At the r²SCAN level, Ca4Mg4Ru3H22 (P-43m) shows a nearest-neighbour bond length d(Ru–H) of 1.68 angstrom, a nearest-neighbour bond length d(Mg–H) of 1.87 angstrom and a nearest-neighbour bond length d(Ca–H) of 2.38 angstrom.